{"formula": "silver titanium sulfide Ag4TiS4", "sg": "I-42m", "case": "(100) surface plane, 11.8 Å thick layer", "xc": "PBEsol", "ionization energy [eV]": 5.67}